Relaxed structures from a DFT study of N on O's site next to P on Si's site in HfSiO4 (I41/amd)

They can include metastable forms, forms that only their symmetry keeps from distorting, and reference structures, such as a clean host or a free molecule. Many lattices were held, and may come from another functional. Learned potentials proposed many of the starting structures, and made any amorphous part.

A supercell with the defect (16 Hf, 1 N, 63 O, 1 P and 15 Si atoms), relaxed in r2SCAN:
96
Lattice="-6.5812 -6.5812 -5.9708 -6.5812 6.5812 5.9708 -6.5812 6.5812 -5.9708" pbc="T T T"
O -13.142 0.43 -10.772
Si -13.157 1.646 -9.695
O -14.378 1.646 -8.623
O -11.948 1.646 -8.613
Hf -9.872 1.646 -8.21
O -9.837 -2.847 -7.806
O -9.877 -0.425 -7.791
O -16.453 3.721 -7.823
O -9.877 3.715 -7.791
O -13.16 3.717 -7.13
Si -9.869 -1.644 -6.72
Hf -13.164 1.646 -6.702
Si -16.453 4.928 -6.727
Si -9.869 4.935 -6.72
O -11.093 1.645 -6.292
O -8.661 1.646 -6.3
O -17.667 4.929 -5.65
O -11.081 -1.646 -5.637
O -8.657 -1.641 -5.636
O -15.241 4.922 -5.647
O -11.081 4.937 -5.637
O -8.657 4.933 -5.636
Hf -6.575 -1.643 -5.225
Si -9.875 1.646 -5.224
Hf -13.166 4.94 -5.226
Hf -6.575 4.935 -5.225
O -6.56 -3.72 -4.801
O -13.182 0.433 -4.792
O -6.59 0.431 -4.819
O -13.182 2.859 -4.792
O -6.59 2.861 -4.819
O -13.192 7.004 -4.796
O -9.84 7.059 -4.193
O -9.874 0.431 -4.145
O -9.874 2.86 -4.145
O -16.452 7.012 -4.146
Hf -9.87 -1.625 -3.747
Si -13.185 1.646 -3.707
Si -6.597 1.646 -3.741
Hf -16.448 4.931 -3.733
Hf -9.87 4.917 -3.747
Si -13.165 8.227 -3.734
O -7.797 -1.656 -3.32
O -5.366 -1.64 -3.317
O -14.372 4.936 -3.32
O -11.941 4.939 -3.318
O -7.797 4.947 -3.32
O -5.366 4.932 -3.317
O -7.809 1.646 -2.669
O -5.377 1.646 -2.677
O -11.934 8.227 -2.67
O -14.384 1.646 -2.602
O -11.951 1.646 -2.647
O -14.371 8.227 -2.642
Si -6.581 -1.649 -2.238
Hf -9.863 1.646 -2.228
Hf -3.333 1.645 -2.203
Si -13.159 4.935 -2.241
Si -6.582 4.94 -2.238
Hf -9.866 8.227 -2.22
O -9.871 6.152 -1.852
O -9.872 -0.436 -1.832
O -3.256 -0.444 -1.835
O -9.872 3.727 -1.831
O -6.591 -0.438 -1.161
O -13.162 3.722 -1.157
O -6.591 3.73 -1.161
O -13.159 6.151 -1.166
O -6.578 6.156 -1.16
O -13.16 10.304 -1.166
Si -9.872 4.944 -0.757
Hf -13.166 8.227 -0.752
Hf -13.137 1.646 -0.729
Hf -6.542 1.646 -0.739
O -11.083 1.645 -0.328
O -8.66 1.646 -0.336
N -4.483 1.645 -0.311
O -11.087 8.227 -0.337
O -8.668 8.227 -0.331
O -2.065 1.646 -0.207
O -11.086 4.944 0.32
O -8.66 4.952 0.323
Si -9.862 1.646 0.748
P -3.324 1.646 0.724
Hf -6.585 4.932 0.745
Si -9.881 8.227 0.756
O -6.611 2.869 1.174
O -3.258 2.814 1.778
O -9.87 2.861 1.825
O -9.884 7.009 1.823
O -9.884 9.445 1.823
Hf -9.867 4.941 2.238
O -7.791 4.936 2.651
O -5.36 4.934 2.653
Si -6.578 4.939 3.73
O -6.581 6.151 4.814

A supercell with the defect (16 Hf, 1 N, 63 O, 1 P and 15 Si atoms), relaxed in HSE06:
96
Lattice="-6.5812 -6.5812 -5.9708 -6.5812 6.5812 5.9708 -6.5812 6.5812 -5.9708" pbc="T T T"
O -13.142 0.432 -10.775
Si -13.158 1.645 -9.695
O -14.377 1.645 -8.621
O -11.951 1.645 -8.611
Hf -9.873 1.646 -8.211
O -9.839 -2.843 -7.808
O -9.876 -0.427 -7.793
O -16.453 3.723 -7.825
O -9.876 3.718 -7.793
O -13.16 3.719 -7.128
Si -9.869 -1.643 -6.72
Hf -13.164 1.646 -6.702
Si -16.453 4.928 -6.727
Si -9.869 4.935 -6.72
O -11.09 1.646 -6.294
O -8.664 1.646 -6.302
O -11.079 -1.643 -5.635
O -8.66 -1.641 -5.634
O -17.664 4.929 -5.648
O -15.244 4.922 -5.645
O -11.079 4.934 -5.635
O -8.66 4.932 -5.634
Hf -6.575 -1.643 -5.225
Si -9.875 1.646 -5.224
Hf -13.167 4.94 -5.226
Hf -6.575 4.935 -5.225
O -6.562 -3.723 -4.804
O -13.181 0.436 -4.795
O -6.59 0.433 -4.821
O -13.181 2.855 -4.794
O -6.59 2.858 -4.821
O -13.189 7.006 -4.798
O -9.844 7.061 -4.194
O -9.873 0.434 -4.143
O -9.873 2.858 -4.143
O -16.451 7.015 -4.144
Hf -9.87 -1.622 -3.747
Si -13.184 1.645 -3.706
Si -6.596 1.645 -3.741
Hf -16.448 4.931 -3.732
Hf -9.87 4.914 -3.747
Si -13.165 8.227 -3.733
O -7.794 -1.653 -3.321
O -5.369 -1.64 -3.319
O -14.37 4.937 -3.321
O -11.944 4.938 -3.32
O -7.794 4.946 -3.321
O -5.369 4.932 -3.319
O -7.806 1.645 -2.667
O -5.379 1.646 -2.675
O -11.937 8.227 -2.667
O -14.38 1.645 -2.599
O -11.952 1.645 -2.645
O -14.368 8.227 -2.641
Si -6.582 -1.648 -2.238
Hf -9.861 1.646 -2.226
Hf -3.335 1.646 -2.201
Si -13.159 4.935 -2.241
Si -6.582 4.941 -2.238
Hf -9.867 8.227 -2.219
O -9.872 6.15 -1.854
O -9.872 -0.439 -1.833
O -3.259 -0.446 -1.837
O -9.872 3.73 -1.834
O -6.59 -0.441 -1.158
O -13.161 3.725 -1.155
O -6.59 3.733 -1.159
O -13.16 6.148 -1.164
O -6.579 6.154 -1.158
O -13.159 10.306 -1.164
Si -9.872 4.944 -0.757
Hf -13.167 8.227 -0.752
Hf -13.136 1.646 -0.73
Hf -6.539 1.646 -0.738
O -11.08 1.646 -0.33
O -8.664 1.646 -0.338
N -4.48 1.646 -0.317
O -11.084 8.228 -0.339
O -8.67 8.227 -0.332
O -2.068 1.646 -0.208
O -11.083 4.944 0.322
O -8.662 4.95 0.325
Si -9.862 1.646 0.749
P -3.325 1.646 0.723
Hf -6.585 4.932 0.745
Si -9.881 8.227 0.757
O -6.607 2.866 1.172
O -3.262 2.812 1.777
O -9.87 2.859 1.827
O -9.884 7.011 1.825
O -9.884 9.443 1.825
Hf -9.867 4.942 2.239
O -7.788 4.936 2.649
O -5.363 4.936 2.651
Si -6.578 4.939 3.73
O -6.58 6.148 4.816

A supercell with the defect (16 Hf, 1 N, 63 O, 1 P and 15 Si atoms), relaxed in PBEsol:
96
Lattice="-6.5812 -6.5812 -5.9708 -6.5812 6.5812 5.9708 -6.5812 6.5812 -5.9708" pbc="T T T"
O -13.142 0.428 -10.781
Si -13.157 1.646 -9.694
O -14.38 1.646 -8.612
O -11.946 1.645 -8.603
Hf -9.872 1.646 -8.21
O -9.837 -2.85 -7.814
O -9.878 -0.423 -7.801
O -16.453 3.719 -7.833
O -9.878 3.715 -7.801
O -13.159 3.714 -7.121
Si -9.869 -1.644 -6.72
Hf -13.165 1.646 -6.702
Si -16.453 4.928 -6.727
Si -9.869 4.936 -6.72
O -11.094 1.646 -6.302
O -8.658 1.646 -6.309
O -11.084 -1.646 -5.628
O -8.655 -1.641 -5.627
O -17.669 4.929 -5.64
O -15.239 4.92 -5.638
O -11.084 4.938 -5.628
O -8.655 4.932 -5.627
Hf -6.575 -1.643 -5.225
Si -9.874 1.646 -5.224
Hf -13.166 4.94 -5.226
Hf -6.575 4.935 -5.225
O -6.561 -3.717 -4.81
O -13.182 0.431 -4.802
O -6.589 0.429 -4.829
O -13.182 2.861 -4.802
O -6.589 2.863 -4.829
O -13.193 7.001 -4.807
O -9.837 7.056 -4.182
O -9.873 0.429 -4.135
O -9.873 2.863 -4.135
O -16.452 7.009 -4.136
Hf -9.87 -1.626 -3.747
Si -13.185 1.646 -3.707
Si -6.596 1.646 -3.741
Hf -16.448 4.932 -3.733
Hf -9.87 4.918 -3.747
Si -13.165 8.227 -3.735
O -7.799 -1.656 -3.329
O -5.364 -1.639 -3.326
O -14.375 4.936 -3.329
O -11.939 4.939 -3.327
O -7.799 4.948 -3.329
O -5.364 4.931 -3.326
O -7.81 1.646 -2.659
O -5.374 1.646 -2.666
O -11.932 8.227 -2.662
O -14.386 1.645 -2.592
O -11.948 1.646 -2.638
O -14.373 8.227 -2.634
Si -6.581 -1.648 -2.239
Hf -9.864 1.646 -2.229
Hf -3.331 1.646 -2.204
Si -13.159 4.934 -2.241
Si -6.582 4.94 -2.239
Hf -9.866 8.227 -2.221
O -9.872 6.154 -1.862
O -9.872 -0.433 -1.841
O -3.256 -0.44 -1.843
O -9.873 3.725 -1.841
O -6.593 -0.435 -1.152
O -6.592 3.727 -1.152
O -13.159 6.152 -1.156
O -13.159 10.301 -1.157
O -13.162 3.719 -1.147
O -6.578 6.158 -1.15
Si -9.872 4.944 -0.757
Hf -13.166 8.227 -0.752
Hf -13.138 1.646 -0.728
Hf -6.545 1.646 -0.741
O -11.085 1.646 -0.337
O -8.658 1.646 -0.345
N -4.488 1.646 -0.319
O -11.089 8.228 -0.347
O -8.665 8.227 -0.339
O -2.062 1.646 -0.219
O -11.088 4.944 0.33
O -8.658 4.952 0.333
Si -9.862 1.646 0.749
P -3.326 1.646 0.723
Hf -6.585 4.933 0.744
Si -9.881 8.227 0.756
O -6.612 2.872 1.164
O -3.256 2.818 1.789
O -9.871 2.864 1.835
O -9.885 7.007 1.834
O -9.884 9.447 1.834
Hf -9.867 4.941 2.238
O -7.794 4.937 2.642
O -5.358 4.934 2.643
Si -6.578 4.939 3.73
O -6.58 6.153 4.824

A supercell with the defect (16 Hf, 1 N, 63 O, 1 P and 15 Si atoms), relaxed in RPBE:
96
Lattice="-6.5812 -6.5812 -5.9708 -6.5812 6.5812 5.9708 -6.5812 6.5812 -5.9708" pbc="T T T"
O -13.142 0.424 -10.771
Si -13.157 1.646 -9.694
O -14.384 1.645 -8.622
O -11.942 1.645 -8.614
Hf -9.872 1.646 -8.21
O -9.834 -2.853 -7.805
O -9.878 -0.419 -7.79
O -16.454 3.716 -7.821
O -9.878 3.711 -7.79
O -13.157 3.711 -7.131
Si -9.869 -1.644 -6.72
Hf -13.165 1.646 -6.702
Si -16.453 4.929 -6.727
Si -9.868 4.936 -6.72
O -11.099 1.646 -6.291
O -8.655 1.646 -6.299
O -17.673 4.93 -5.65
O -11.087 -1.648 -5.638
O -8.651 -1.641 -5.637
O -15.235 4.92 -5.648
O -11.087 4.94 -5.638
O -8.651 4.932 -5.637
Hf -6.575 -1.644 -5.225
Si -9.875 1.646 -5.224
Hf -13.166 4.94 -5.227
Hf -6.575 4.935 -5.225
O -6.561 -3.714 -4.8
O -13.182 0.427 -4.792
O -6.591 0.425 -4.818
O -13.183 2.865 -4.792
O -6.591 2.866 -4.818
O -13.192 6.998 -4.797
O -9.838 7.051 -4.189
O -9.874 0.426 -4.146
O -9.874 2.866 -4.145
O -16.451 7.006 -4.147
Hf -9.87 -1.627 -3.747
Si -13.186 1.645 -3.707
Si -6.597 1.646 -3.741
Hf -16.448 4.932 -3.732
Hf -9.87 4.918 -3.747
Si -13.165 8.227 -3.734
O -7.802 -1.658 -3.319
O -5.36 -1.637 -3.316
O -14.378 4.938 -3.319
O -11.935 4.939 -3.317
O -7.802 4.95 -3.319
O -5.36 4.929 -3.316
O -7.814 1.646 -2.669
O -5.371 1.646 -2.678
O -11.929 8.227 -2.671
O -14.391 1.645 -2.603
O -11.945 1.646 -2.649
O -14.377 8.227 -2.644
Si -6.581 -1.649 -2.238
Hf -9.864 1.646 -2.228
Hf -3.333 1.646 -2.203
Si -13.159 4.934 -2.241
Si -6.581 4.94 -2.239
Hf -9.866 8.227 -2.219
O -9.873 6.157 -1.851
O -9.872 -0.43 -1.831
O -3.253 -0.437 -1.834
O -9.872 3.722 -1.831
O -6.594 -0.432 -1.162
O -13.163 3.716 -1.158
O -6.594 3.723 -1.162
O -13.158 6.156 -1.166
O -6.576 6.162 -1.16
O -13.158 10.298 -1.167
Si -9.871 4.944 -0.756
Hf -13.166 8.227 -0.752
Hf -13.138 1.646 -0.73
Hf -6.544 1.646 -0.741
O -11.088 1.646 -0.328
O -8.653 1.646 -0.335
N -4.492 1.646 -0.316
O -11.093 8.227 -0.336
O -8.662 8.227 -0.329
O -2.059 1.646 -0.213
O -11.091 4.943 0.321
O -8.654 4.952 0.323
Si -9.861 1.646 0.749
P -3.328 1.646 0.722
Hf -6.585 4.932 0.744
Si -9.881 8.227 0.757
O -6.61 2.875 1.174
O -3.257 2.822 1.782
O -9.87 2.867 1.824
O -9.884 7.004 1.823
O -9.884 9.45 1.824
Hf -9.867 4.941 2.238
O -7.797 4.935 2.652
O -5.354 4.934 2.653
Si -6.578 4.938 3.73
O -6.581 6.157 4.813
